Calculated properties

CdMg3S3Te (space group #156)
functional: PBEsol
harmonic mean of the directional hole effective masses: 0.450 m0
GH: 15.29 GPa
E_VRH: 41.70 GPa
elastic stiffness coefficient c11: 75.04 GPa
elastic stiffness coefficient c12: 42.72 GPa

AgCo2Ir (space group #123)
functional: PET-OMat-S (machine-learned potential)
cell volume per atom: 14 Å^3/atom

LaTaO4 (space group P-4m2), on the lattice of YTaO4
functional: PBEsol
harmonic mean of the directional hole effective masses: 1.110 m0

potassium arsenide (space group #194), constrained to the K3P lattice
functional: PBEsol0
computed energy gap: 1.5 eV

TiNiSi2 (space group P4/mmm), +1.6% uniaxial strain along [001]
functional: LDA
computed energy gap: 0.0 eV

F6HgLiNi (space group #163)
functional: r2SCAN
maximum site-projected spin moment: 2.190 μ_B

AlAsInP (space group #25), +2% [100] uniaxial strain
functional: PET-OMAD-S (machine-learned potential)
elastic strain energy: 2.491 meV atom⁻¹
stress along the uniaxial loading direction (positive for tension): 1.683 GPa

CIn2O (space group #187)
functional: PBEsol
lowest optical-branch frequency at the BZ center (negative for an imaginary mode): 104.4 cm^-1